## Ti5Ni8Al3 (space group Pm-3m)
r2SCAN results
magnetic moment: 0.00 μB/atom

## Ru34AlO2 (space group R-3m, #166)
r2SCAN results
magnetic moment: 0.00 μB/atom

## Na2Cd2OTe2 (space group C2/m, #12)
r2SCAN results
theoretical least direct gap: 1.10 eV

## GeRuO4 (space group P2_1/c, #14)
r2SCAN results
density: 6.61 g/cm³
energy above competing phases: 7 meV/atom
cohesive energy: 5.09 eV/atom

## Al3CO2 (space group P3, #143)
r²SCAN+rVV10 results
largest atomic moment: 0.06 μB
size of the spin polarisation at Fermi level: 29 %

## L10 FeNi (space group P4/mmm)
r²SCAN+DMFT at 600 K with a fixed double counting results
magnetic ions' share of the states at the poorer edge of the gap by DMFT, taken as 0 if there is no gap or a wide band sets it: 0.00 %
mean lasting moment of the Fe atoms by DMFT: 2.00 μB

## C6N4Se2Cl2 (space group P4_2/m, #84)
r²SCAN+D4 results
volume: 17.6 Å³/atom

## CoNi3Be4 (space group Cmmm, #65)
r2SCAN results
magnetic moment: 0.00 μB/atom